DFT results

Calculations on AgBr (P6₃mc) (pressurized to 3 GPa) with GLLB-SC yield a theoretical band gap Eg of 2.4 eV. In the lab, AgBr (phase not stated) at ambient pressure shows a band gap of 2.71 eV (1.8 K, indirect, approximate, absorption edge fit).
With LDA (VWN), we obtain for Ni₃Ag₂Al (C2/m) a density of states within about 0.2 eV of the Fermi energy of 0.500 states/eV per atom.
Calculations on Pb₂CdZnSe₄ (Pm) with PBEsol yield a mh* (harmonic average over directions) of 0.549 mₑ.
Calculations on ScTaMn₄ (P4/mmm) with PET-OMat-S (machine-learned potential) (remark: without LO-TO splitting) yield a highest phonon wavenumber at q = 0 (without LO–TO splitting) of 264 cm⁻¹.
Calculations on Mg3Nb2O8 (C2/m) (-3% uniaxial strain along [100]) with DD-RSH-CAM yield a theoretical smallest direct gap of 7.776 eV and a 50th-percentile optical transition energy of 11.88 eV.
With PBEsol, we obtain for La2VNiO6 (R-3) (remark: not the ground state) a formation energy from the elements of -2.7 eV atom⁻¹.
Calculations on BaVI₄ (P2/m) with vdW-DF-cx yield a net spin moment of 0.5 Bohr magnetons per atom.
With HSE06, we obtain for Y₃NiZn₂Al₃ (P6̄2m) (remark: doubtful: it includes the strain energy of another functional's geometry) a formation energy from the elements of -0.6 eV atom⁻¹.